First-principles data

Li$_{14}$P$_2$O$_3$N$_6$ (space group P$\bar{3}$, no. 147) / r2SCAN shifted to the HSE06 gap / refractive index in the long-wavelength limit: 1.84 / clamped-ion dielectric permittivity ε(∞): 3.40 / index of refraction at 589 nm: 1.88 / birefringence Δn at long wavelengths: 0.084 / birefringence value (Δn) at λ = 589 nm: 0.095 / reciprocal dispersive power: 35
C$_{14}$H$_{14}$CdN$_2$O$_5$S$_2$ (space group C2/c, no. 15) / r2SCAN+rVV10 shifted to the HSE06 gap / refractive index in the long-wavelength limit: 1.79 / clamped-ion dielectric permittivity ε(∞): 3.21 / index of refraction at 589 nm: 1.84 / birefringence Δn at long wavelengths: 0.324 / birefringence value (Δn) at λ = 589 nm: 0.386 / reciprocal dispersive power: 21